Simulation summary

Calculations on YNiP2 [I-4m2] with DFT-r2SCAN yield a mean imaginary part of the interband dielectric function from 800 to 2500 nm of 18.
With DFT-r2SCAN, we obtain for TaMo [P4/nmm, #129] a mean imaginary part of the interband dielectric function from 800 to 2500 nm of 34.
With DFT-r2SCAN, we obtain for La$_{2}$Au$_{3}$ZnSn$_{4}$ [P$\bar{4}$m2, #115] a mean imaginary part of the interband dielectric function from 800 to 2500 nm of 29.
Calculations on Sr$_{2}$AuZn$_{3}$Ge$_{4}$ [P$\bar{4}$m2, #115] with DFT-r2SCAN yield a mean imaginary part of the interband dielectric function from 800 to 2500 nm of 31.
Calculations on Pt$_{3}$GeSi$_{2}$ [P2$_{1}$/m, #11] with DFT-r2SCAN yield a mean imaginary part of the interband dielectric function from 800 to 2500 nm of 32.
With DFT-r2SCAN, we obtain for CaMg$_{2}$Si$_{2}$ [I4/mmm, #139] a mean imaginary part of the interband dielectric function from 800 to 2500 nm of 6.3.
With DFT-r2SCAN, we obtain for La$_{2}$RhZn [P2/m, #10] a mean imaginary part of the interband dielectric function from 800 to 2500 nm of 33.
Calculations on Fe$_{3}$Co$_{5}$ [Fmmm, #69] with DFT-r2SCAN yield a mean imaginary part of the interband dielectric function from 800 to 2500 nm of 17.
With DFT-r2SCAN, we obtain for CrIrPt2 [P4/mmm] a mean imaginary part of the interband dielectric function from 800 to 2500 nm of 41.
With DFT-r2SCAN, we obtain for YRuBN [P4/nmm, #129] a mean imaginary part of the interband dielectric function from 800 to 2500 nm of 24.
Calculations on BiSn$_{4}$Se$_{5}$ [I4, #79] with r2SCAN+rVV10 yield a mean imaginary part of the interband dielectric function from 800 to 2500 nm of 22.
With DFT-r2SCAN, we obtain for Ag$_{4}$AuBi [Pmma, #51] a mean imaginary part of the interband dielectric function from 800 to 2500 nm of 50.
Calculations on Ta4PtC2 [Cmcm] with DFT-r2SCAN yield a mean imaginary part of the interband dielectric function from 800 to 2500 nm of 49.
With DFT-r2SCAN, we obtain for Cu$_{3}$Ag [C2/m, #12] a mean imaginary part of the interband dielectric function from 800 to 2500 nm of 1.7.
With DFT-r2SCAN, we obtain for Ti$_{2}$C (dititanium carbide) [Pbcn, #60] a mean imaginary part of the interband dielectric function from 800 to 2500 nm of 33.
With r2SCAN+rVV10, we obtain for Tl4Br3F2 [C2/m] a mean imaginary part of the interband dielectric function from 800 to 2500 nm of 5.2.